Simulation summary

We ran DFT-r2SCAN on defect complex of an oxygen vacancy and an added nitrogen atom near the a-SiO2/a-InGaZnO4 heterointerface (model 2) (2.3 Å deep in a-InGaZnO4, measured from interface 1) (remark: one site in one model; a metastable level in HSE06; the glass itself may hold the carrier; includes a wider rearrangement of the stack; the same calculation in HSE06 missed its lab check) and found that its transition level above valence band of amorphous InGaZnO4 (+2/+1) is 0.69 eV.
We ran DFT-r2SCAN on N on O's site near the interface of amorphous Al2O3 on amorphous InGaZnO4 (5.2 Å into the amorphous Al2O3 from interface 2, at a site bonded to 3 Al) (remark: one site in one model; the glass itself may hold the carrier; a nearby site is lower; a lower state of another sort isn't counted; includes a wider rearrangement of the stack; not converged with the cell's size; an unsure charge correction; the same calculation in HSE06 missed its lab check) and found that its transition level above valence band of amorphous InGaZnO4 (+5/+4) is 0.49 eV and its transition level above valence band of amorphous InGaZnO4 (+4/0) is 1.35 eV.
When aluminum on the gallium site near the interface of a-HfO2 on a-InGaZnO4 (2.9 Å deep in a-InGaZnO4, measured from interface 1) is calculated with HISS (remark: one site in one model; involves a charge at which the stack's own anions bond to each other; the same calculation in HSE06 missed its lab check), the transition level above valence band of amorphous InGaZnO4 (+2/0) is 1.55 eV.